DFT results

| compound | space group | method | result |
|---|---|---|---|
| C₁₄H₁₅ClCuN₂O₇ | P1̄ | r2SCAN+rVV10 | minimum hydrogen–oxygen bond distance d_min 0.97 Å; minimum hydrogen–carbon bond distance d_min 1.08 Å; minimum carbon–oxygen bond distance d_min 1.22 Å; minimum nitrogen–carbon bond distance d_min 1.34 Å; nearest-neighbour spacing d(C–C) 1.38 Å; minimum nitrogen–copper bond distance d_min 1.96 Å |
| Hf₂Ru₆C (hafnium ruthenium carbide) | Fm3̄m | DFT-r2SCAN | enthalpy of formation -0.37 eV/atom |
| monoclinic Rb₂KScF₆ | - | DFT-r2SCAN | energy above the ground-state hull 0.0 meV atom⁻¹; crystal binding energy relative to isolated atoms 4.73 eV/atom; density 3.36 g/cm³ |
| NbW4Si10 | I4/mmm | DFT-r2SCAN | ρλ along the worst axis 63.4 ×10⁻¹⁶ Ω m² |
| C₁₁H₁₈O₄ | P2₁ | r2SCAN+rVV10 | compression modulus 12 GPa |
| C₁₈H₁₈N₄O₄ | P1̄ | r2SCAN+rVV10 | mean Bader atomic volume of carbon 9.5 Å^3; mean Bader atomic volume of hydrogen 6.3 Å^3; mean Bader atomic volume of oxygen 16.2 Å^3; mean Bader atomic volume of nitrogen 11.1 Å^3 |
| V₂CoNi₉ intermetallic | P4/mmm | DFT-r2SCAN | calculated band-gap energy 0.00 eV |
| Ba₄La₄Cu₄O₉(BO₃)₃ | Pmm2 | r2SCAN+U | plasma frequency 1.28 eV; root-mean-square Fermi velocity 3.84 ×10⁵ m/s; interconnect figure of merit ρλ 119 ×10⁻¹⁶ Ω m²; smallest principal plasma frequency 0.04 eV; ħω_p (max) 2.22 eV; resistivity–mean free path product along the best axis 39.6 ×10⁻¹⁶ Ω m² |
| ScHfZnIn intermetallic | P4mm | DFT-r2SCAN | per-atom electron population of the occupied Sc(3d) states 2.0; DOS-weighted average of E − E_F over occupied Sc 3d states -1.59 eV; per-atom electron population of the occupied Hf(5d) states 3.4; DOS-weighted average of E − E_F over occupied Hf 5d states -1.91 eV; per-atom electron population of the occupied Zn(3d) states 9.9; DOS-weighted average of E − E_F over occupied Zn 3d states -7.35 eV |
| Hf₃Re₂Zn intermetallic | P4/mmm | DFT-r2SCAN | hafnium 5d density of states at the Fermi energy per eV per hafnium atom 0.50; rhenium 5d density of states at the Fermi energy per eV per rhenium atom 0.60; zinc 3d density of states at the Fermi energy per eV per zinc atom 0.021 |
| MnGaGe (manganese gallium germanide) | I4/mmm | DFT-r2SCAN | real part of the dielectric function at 633 nm 1.6; imaginary permittivity ε″ at 633 nm 18 |
| SrMnNpO5 | P-1 | r2SCAN+U | conduction-band density-of-states effective mass 2.6 m₀; conduction-band effective DOS at room temperature 1e+20 per cm³; energy of the next same-spin conduction band above the lowest conduction band 0.06 eV; separation between the spin-up and spin-down conduction band minima 0.39 eV; effective hole mass 3.3 m₀; hole density-of-states effective mass 2.8 m₀ |